Relaxed structures from a DFT study of an O vacancy near the interface of amorphous Al2O3 on ZnO(11-20)

They can include metastable forms and reference structures, such as a clean host or a free molecule. Learned potentials proposed many of the starting structures, and made any amorphous part.

A periodic cell (Al100O277Zn128), relaxed in HSE06:
505
Lattice="11.2082 10.4233 0 -11.2082 10.4233 0 0 0 24.4161" pbc="T T T"
Zn -3.685 13.138 0.243
Zn 7.547 13.121 0.259
O -7.249 7.163 0.503
O 3.948 7.176 0.504
O -1.583 1.75 0.587
Zn 3.838 5.168 0.616
O -3.65 10.043 0.58
O 7.557 10.05 0.588
Zn -1.656 10.207 0.574
Zn 9.549 10.21 0.583
O -1.514 12.159 0.581
Zn 3.847 15.584 0.599
O -3.649 4.597 0.724
O -3.655 15.037 0.715
O 1.875 15.057 0.744
Zn 1.857 2.626 0.784
O 1.869 4.641 0.767
O -1.738 7.291 0.803
Zn -3.579 7.93 0.807
Zn 2.009 7.942 0.786
Zn 7.638 7.931 0.808
O -9.2 9.816 0.808
O 2.007 9.837 0.816
O -7.429 12.505 0.838
O 3.789 12.518 0.825
Zn 1.87 13.053 0.785
O -1.732 17.707 0.827
Zn 2.002 18.34 0.758
Zn -1.892 5.247 0.881
Zn -7.456 10.495 0.923
Zn 3.756 10.51 0.916
Zn -1.895 15.674 0.914
Zn -0.868 2.536 2.249
O -4.488 12.513 2.196
O 6.711 12.509 2.206
O -0.808 4.539 2.349
O 4.73 4.66 2.291
Zn -4.566 5.208 2.261
O -4.521 7.211 2.348
O 6.686 7.214 2.35
Zn -6.377 7.815 2.254
Zn 4.834 7.821 2.258
O -6.332 9.805 2.336
O -0.825 9.78 2.331
O 4.869 9.81 2.334
O 10.384 9.783 2.334
Zn -10.172 10.412 2.345
Zn -4.479 10.56 2.29
Zn 6.726 10.558 2.297
Zn -0.857 12.956 2.254
O 4.729 15.082 2.282
Zn -4.567 15.635 2.264
O 1.031 1.98 2.386
O 1.122 7.195 2.426
Zn -0.736 7.823 2.405
Zn 1.032 10.419 2.354
O 1.045 12.409 2.386
Zn -6.33 13.114 2.387
Zn 4.875 13.115 2.389
O -0.801 14.957 2.359
O 1.128 17.616 2.421
Zn -0.727 18.25 2.418
Zn 1.026 5.24 2.477
Zn 1.037 15.662 2.457
O -1.737 1.975 3.921
O -3.625 4.606 3.928
O -7.295 7.218 3.905
O 3.91 7.221 3.906
O -3.595 9.806 3.894
O 7.612 9.802 3.899
O -7.302 12.405 3.945
O -1.729 12.397 3.928
O 3.901 12.405 3.946
Zn -3.591 13.055 3.857
Zn 7.609 13.054 3.86
O -3.62 15.029 3.925
Zn 2.026 2.583 3.973
O 2.022 4.566 4.005
Zn -1.753 5.181 3.979
Zn 3.872 5.241 3.959
O -1.718 7.166 3.983
Zn -3.586 7.819 3.963
Zn 7.625 7.816 3.966
Zn 2.044 7.851 4.022
O -9.179 9.817 3.979
O 2.024 9.821 3.986
Zn -7.303 10.417 3.957
Zn -1.727 10.417 3.954
Zn 3.902 10.419 3.959
Zn 9.479 10.419 3.955
Zn 2.024 13.01 3.987
O 2.019 14.992 4
Zn -1.745 15.602 3.989
Zn 3.871 15.663 3.951
O -1.716 17.586 3.989
Zn 2.046 18.269 4.017
Zn -0.783 2.577 5.535
Zn -4.495 10.413 5.542
Zn 6.709 10.41 5.544
O -4.492 12.396 5.516
O 6.705 12.392 5.514
O 1.089 1.96 5.586
O -0.782 4.559 5.578
O 4.817 4.583 5.561
Zn -4.523 5.204 5.553
Zn 1.082 5.194 5.62
O -4.505 7.185 5.59
O 1.102 7.175 5.62
O 6.703 7.182 5.591
Zn -6.37 7.807 5.553
Zn -0.774 7.794 5.591
Zn 4.839 7.806 5.556
O -6.364 9.784 5.559
O -0.784 9.777 5.575
O 4.838 9.783 5.562
O 10.425 9.771 5.571
Zn -10.125 10.404 5.592
Zn 1.083 10.41 5.603
O 1.093 12.389 5.607
Zn -6.359 13.023 5.561
Zn -0.781 12.998 5.551
Zn 4.839 13.021 5.566
O -0.779 14.978 5.587
O 4.813 15.005 5.557
Zn -4.516 15.625 5.554
Zn 1.086 15.611 5.623
O 1.104 17.593 5.617
Zn -0.771 18.212 5.596
O -3.574 4.544 7.149
Zn -3.549 12.985 7.144
Zn 7.646 12.985 7.138
O -1.696 1.929 7.164
Zn 2.046 2.577 7.186
O 2.034 4.555 7.217
Zn -1.704 5.163 7.213
Zn 3.899 5.185 7.199
O -1.696 7.146 7.209
O -7.293 7.163 7.181
O 3.913 7.165 7.183
Zn -3.562 7.785 7.21
Zn 2.043 7.791 7.238
Zn 7.647 7.778 7.212
O -9.171 9.76 7.193
O -3.561 9.762 7.154
O 2.032 9.769 7.206
O 7.644 9.755 7.155
Zn -7.304 10.395 7.172
Zn -1.692 10.377 7.227
Zn 3.903 10.394 7.179
Zn 9.511 10.371 7.218
O -7.29 12.379 7.173
O -1.68 12.359 7.193
O 3.912 12.376 7.179
Zn 2.04 12.994 7.226
O -3.569 14.966 7.152
O 2.033 14.975 7.227
Zn -1.696 15.578 7.227
Zn 3.896 15.606 7.194
O -1.695 17.562 7.212
Zn 2.043 18.204 7.237
O 1.126 1.932 8.809
Zn -0.752 2.528 8.776
O -0.761 4.507 8.82
O 4.839 4.549 8.816
Zn -4.502 5.164 8.761
Zn 1.101 5.157 8.848
Zn -6.351 7.778 8.8
Zn -0.743 7.763 8.812
Zn 4.858 7.774 8.805
O 4.851 9.75 8.777
O 10.45 9.723 8.837
O -6.352 9.755 8.77
Zn -10.108 10.372 8.813
Zn -4.475 10.36 8.795
Zn 1.105 10.381 8.837
Zn 6.728 10.354 8.794
O -4.456 12.344 8.783
O 6.734 12.337 8.77
Zn -0.735 12.946 8.817
Zn -6.316 12.992 8.773
Zn 4.874 12.986 8.784
O -0.753 14.928 8.835
O 4.836 14.968 8.81
Zn -4.496 15.583 8.766
Zn -0.74 18.168 8.815
O -4.482 7.143 8.85
O 1.127 7.14 8.868
O 6.727 7.139 8.854
O -0.759 9.739 8.851
O 1.148 12.365 8.872
Zn 1.113 15.557 8.87
O 1.132 17.545 8.869
O -3.553 4.494 10.326
O -3.539 14.92 10.329
O -1.666 1.82 10.383
Zn 2.109 2.582 10.375
O -7.251 7.121 10.427
O -1.654 7.078 10.415
O 3.959 7.127 10.434
O -9.162 9.71 10.389
O -3.523 9.69 10.37
O 2.047 9.719 10.41
O 7.68 9.679 10.369
Zn -7.312 10.388 10.366
Zn 3.902 10.379 10.382
O -1.624 12.264 10.449
O -7.235 12.377 10.391
O 3.991 12.366 10.415
Zn -3.485 12.939 10.381
Zn 7.69 12.937 10.367
Zn 3.913 15.561 10.442
O -1.651 17.498 10.423
O 2.035 4.559 10.459
Zn -1.678 5.086 10.473
Zn 3.916 5.144 10.457
Zn -3.52 7.724 10.464
Zn 7.689 7.714 10.469
Zn 2.092 7.753 10.465
Zn 9.556 10.247 10.531
Zn 2.116 12.965 10.497
O 2.04 14.961 10.496
Zn -1.665 15.501 10.493
Zn 2.09 18.167 10.463
Zn -1.646 10.268 10.553
Zn -0.662 2.37 11.945
O -6.302 9.734 11.924
O 4.925 9.737 11.937
O 1.223 1.788 11.996
Zn -4.413 5.077 12.011
O -4.423 12.263 12.046
Zn -0.576 12.796 12.027
Zn -4.385 15.526 12.012
O -0.682 4.34 12.053
Zn -0.746 7.625 12.07
Zn -6.335 7.739 12.066
Zn 4.875 7.742 12.078
Zn -10.027 10.214 12.115
Zn -4.411 10.229 12.075
Zn 6.813 10.233 12.074
O 6.806 12.264 12.054
Zn -6.32 12.945 12.064
Zn 4.889 12.918 12.096
O -0.685 14.775 12.08
O 4.889 14.944 12.098
O -6.275 14.962 12.101
Zn -0.749 18.033 12.086
Zn 1.15 5.118 12.228
O -4.478 7.064 12.23
O 6.741 7.089 12.248
O 1.219 7.166 12.236
O -0.691 9.604 12.206
Zn 1.202 10.236 12.156
O 1.306 12.208 12.15
Zn 1.152 15.519 12.226
O 1.219 17.59 12.241
O -0.699 20.022 12.195
O -3.19 4.126 13.122
O -3.191 14.549 13.128
O 2.528 4.14 13.225
O -1.979 6.505 13.187
O -3.144 9.253 13.177
O 8.073 9.282 13.207
O -8.569 9.429 13.224
O 2.667 9.401 13.223
O -1.993 16.93 13.2
O -7.54 12.029 13.32
Al 2.115 2.435 13.434
O 3.755 6.779 13.412
O -1.915 11.95 13.422
O 3.725 12.022 13.391
O 9.337 11.956 13.414
Al -3.454 12.873 13.434
Al 7.784 12.87 13.445
O 2.455 14.592 13.391
O 3.746 17.211 13.407
Al -7.076 10.336 13.498
Al 4.152 10.316 13.519
Al -1.535 4.82 13.613
Al 3.994 5.019 13.611
Al -3.35 7.552 13.569
Al 7.87 7.578 13.588
Al 2.289 7.749 13.592
Al -1.549 15.246 13.647
Al 3.986 15.451 13.605
Al 2.287 18.191 13.588
Al 2.173 12.818 13.764
Al -1.631 9.942 13.898
Al 9.606 9.956 13.904
O 0.219 5.517 14.333
O 0.552 13.296 14.347
O 0.204 15.977 14.345
O 0.713 2.837 14.398
O -5.693 10.01 14.448
O 5.528 9.973 14.479
O -0.088 0.265 14.606
O -0.13 10.683 14.615
Al -0.746 1.966 14.833
O -1.281 8.331 14.815
O -4.422 12.425 14.822
Al -0.828 12.37 14.846
O 6.795 12.403 14.815
O 4.894 14.611 14.845
O -1.254 18.769 14.813
O -6.365 14.577 14.872
O -1.639 3.678 15.013
Al -0.08 7.048 15.118
O 1.338 8.111 15.084
O -1.701 14.131 15.077
O 1.372 18.55 15.103
Al -0.054 17.5 15.155
O -3.7 7.312 15.312
O 7.543 7.349 15.342
Al 1.263 14.767 15.286
Al -4.438 10.696 15.386
Al 6.799 10.672 15.388
Al 1.176 4.309 15.515
O -2.675 10.367 15.516
O 8.572 10.384 15.54
O 2.729 5.545 15.668
Al 0.966 9.845 15.708
Al -10.201 9.877 15.729
O 2.399 10.781 15.729
O 2.738 15.965 15.684
O -8.784 10.813 15.838
O 2.485 13.402 15.767
Al 6.12 13.614 15.935
Al -5.096 13.627 15.951
O -4.371 4.832 16.23
Al -2.259 7.827 16.248
Al 3.758 14.559 16.248
O -4.399 15.279 16.248
O 2.327 3.111 16.297
Al 3.74 4.136 16.312
O -6.236 7.696 16.334
O 4.976 7.677 16.34
Al -2.208 18.287 16.272
Al -4.904 6.512 16.42
Al 6.341 6.547 16.419
O -1.028 1.874 16.596
O -0.937 6.663 16.615
O -1.096 12.244 16.603
O -0.907 17.105 16.637
Al -1.097 3.678 16.726
Al -1.253 14.001 16.779
Al 3.141 11.916 16.859
O -6.563 13.068 16.915
O 4.615 13.088 16.917
O 0.34 14.8 16.855
Al 3.433 6.722 16.969
Al -8.097 11.965 16.985
Al 3.436 17.156 16.971
O -4.884 10.49 17.069
O 6.335 10.458 17.069
Al -1.776 10.61 17.083
Al 9.493 10.688 17.079
O -0.133 9.736 17.212
O -0.128 20.17 17.211
O 7.208 13.132 17.342
O -3.956 13.173 17.351
O 4.473 5.335 17.516
O 4.521 15.774 17.462
Al -6.202 9.126 17.63
Al 5.018 9.106 17.623
O 1.711 6.811 17.711
O -2.516 8.79 17.674
O 8.711 8.774 17.719
O 1.721 17.216 17.714
O 3.927 10.472 17.842
Al -3.804 4.51 17.874
O -7.26 10.498 17.929
Al -3.811 14.989 17.905
Al 0.13 5.988 17.962
O -4.013 6.565 17.982
Al 0.169 16.329 17.97
O -4.034 16.981 18.015
O -2.049 4.385 18.084
O -2.039 14.853 18.138
Al 7.023 11.649 18.222
Al -4.203 11.685 18.224
O -7.362 7.89 18.395
O 3.852 7.88 18.401
O 2.147 12.017 18.448
O -2.546 11.162 18.617
O 8.69 11.173 18.608
O -9.036 12.013 18.616
Al -3.636 8.065 18.852
Al 7.579 8.061 18.876
Al -0.108 9.052 18.864
O 2.769 14.569 18.89
Al -0.136 19.455 18.859
O 2.786 4.161 19.05
Al 4.494 14.905 19.026
Al 4.506 4.502 19.09
O -0.528 7.327 19.123
Al 2.34 7.625 19.148
O -5.075 9.08 19.138
O 6.129 9.075 19.144
Al 1.317 13.471 19.119
O -0.518 17.725 19.128
Al 2.329 18.06 19.133
Al 1.333 3.058 19.208
O 0.315 4.692 19.178
Al 2.831 10.548 19.187
O -4.951 14.587 19.243
O 6.246 14.579 19.213
O -9.601 9.223 19.315
O 1.629 9.229 19.311
Al -8.375 10.519 19.258
O -0.326 2.36 19.444
O -0.349 12.811 19.356
O 0.373 15.167 19.383
Al -1.266 3.918 19.668
Al -1.247 14.375 19.726
O -4.92 11.891 19.922
O 6.288 11.875 19.908
Al -1.53 11.694 20.075
Al 9.676 11.674 20.108
O 10.365 9.936 20.209
O -0.823 9.962 20.198
O -2.58 2.769 20.29
O -2.562 13.203 20.308
Al -5.479 10.241 20.435
Al 5.724 10.239 20.436
O 2.154 6.605 20.492
O -3.06 7.715 20.474
O 8.149 7.713 20.5
Al 6.958 13.543 20.488
Al -4.234 13.551 20.515
O 2.182 17.057 20.486
Al -1.416 6.954 20.643
O 3.921 10.303 20.644
Al -1.405 17.38 20.642
O -7.273 10.264 20.692
Al 2.339 15.227 20.677
Al 2.446 4.799 20.799
O 4.2 15.148 20.776
O 4.267 4.733 20.854
O -1.695 5.211 20.855
O 1.754 13.472 20.887
O -1.722 15.652 20.899
O 1.692 3.13 20.997
O -4.319 4.368 21.776
O -0.167 7.611 21.759
O -4.554 9.641 21.821
O 6.644 9.644 21.826
O -4.292 14.791 21.814
O -0.172 18.048 21.769
O -1.09 1.155 21.99
Al -0.326 9.96 21.953
O -9.82 10.572 22.021
O 1.392 10.589 22.029
O -1.055 11.621 21.966
Al -0.331 20.345 21.96
O -5.74 6.828 22.131
Al 1.619 7.122 22.143
Al -4.1 7.773 22.088
Al 7.115 7.781 22.111
Al 5.301 15.493 22.088
Al 1.61 17.516 22.137
Al 1.638 1.945 22.238
Al 5.351 5.075 22.166
O 5.481 6.833 22.163
Al 1.656 12.391 22.209
Al -8.062 10.097 22.349
Al 3.154 10.12 22.323
Al -2.536 4.927 22.439
O 1.848 15.7 22.369
O 1.941 5.332 22.459
O -8.266 8.261 22.539
O 2.957 8.284 22.508
Al -2.534 15.36 22.493
O -2.707 6.769 22.73
O -7.902 11.989 22.715
O 3.315 12 22.706
O -2.721 17.205 22.781
O -2.392 3.324 23.105
O -2.404 13.731 23.126
Al -1.088 2.258 23.378
Al -6.615 7.91 23.393
Al 4.591 7.928 23.399
O -1.049 9.23 23.41
Al -1.072 12.697 23.375
O -1.033 19.639 23.443
Al -0.98 7.372 23.524
O 0.691 13.177 23.505
O -6.539 14.575 23.535
O 4.647 14.587 23.486
Al -0.975 17.782 23.545
O 0.675 2.667 23.552
O -0.86 5.34 23.571
O -6.678 9.795 23.574
O 4.525 9.813 23.564
Al -4.837 10.148 23.587
Al 6.37 10.16 23.594
O -5.078 11.982 23.625
O 6.137 11.992 23.624
O -0.889 15.744 23.585
Al -6.647 12.8 23.671
Al 4.57 12.814 23.657
Al 0.881 5.187 23.814
O -4.799 8.233 23.778
O 6.401 8.255 23.797
Al 0.859 15.525 23.771
O 0.881 7.051 23.916
O 0.882 17.415 23.907
